Sr4Mg4GaSiSn2 (Pm) was studied in optB86b-vdW (remark: doubtful: it includes the strain energy of another functional's geometry), where its Sr2Mg2SiSn–Sr2Mg2GaSn mixing energy (P21/m endmembers as reference) equals -2.758 meV per atom.